Computed values

When KCsBr₂ in R3̄m, No. 166 (at 2 GPa) is calculated with PBE0@PBE, the theoretical smallest direct gap is 6.569 eV. When rock-salt RbH in Fm-3m (+0.75% biaxial strain in the (001) plane) is calculated with PBE (remark: doubtful: the differences between the cells may be largely numerical noise or rounding), the mean electron mass is 0.49 m_e. When Al₉ZnMnTa in P6̄m2, No. 187 is calculated with SevenNet-0 (machine-learned potential), the volume is 16.3 Å³/atom. We ran r2SCAN on simple cubic germanium and found that its density of states within about 0.4 eV of the Fermi level is 0.459 states/eV per atom.